| crystal | space group | functional | remark | Debye temperature (elastic) [K] |
|---|---|---|---|---|
| Na3RbAg2Bi2 | Pm | DFT (PBEsol) | - | 139.5 |
| MgCd2Zn3Se6 | #156 | DFT (PBEsol) | - | 224.1 |
| BeZn3O4 | #115 | DFT (PBEsol) | - | 486.1 |
| ZnInF5 | #15 | DFT (PBEsol) | - | 363.7 |
| Na3AgLi2Sb2 | #156 | PET-OMat-S (machine-learned potential) | - | 183.0 |
| CdMnTe2 | #25 | DFT (PBEsol) | not the ground state | 157.6 |
| NaNbS3 | #148 | hybrid DFT (HSE06) | - | 262.9 |
| Cd2Zn6S5Se3 | #156 | DFT (PBEsol) | - | 274.5 |
| TaNbVW | F-43m | DFT (PBEsol) | - | 286.5 |
| HfWNb2C4 | #47 | DFT (PBEsol) | - | 644.1 |
| BaSrCu2 | #123 | DFT (PBEsol) | - | 192.2 |
| Zr3Zn | #47 | hybrid DFT (HSE06) | - | 237.9 |
| Hg3ZnSeS2Te | #8 | DFT-LDA | - | 171.2 |
| In3ScO6 | #148 | DFT (PBEsol) | - | 441.4 |
| ZrTiAu | #107 | DFT (PBEsol) | - | 286.5 |
| MgZrCuAg | #216 | DFT (PBEsol) | - | 319.0 |